- HfNb2C3 (hafnium niobium carbide) [C2/m, no. 12]: SevenNet-l3i5 (machine-learned potential) lowest optical phonon at the zone centre (negative if imaginary) 95.48 cm⁻¹
- W2S3Se, sheet: HSE06@PBE electron affinity 3.48 eV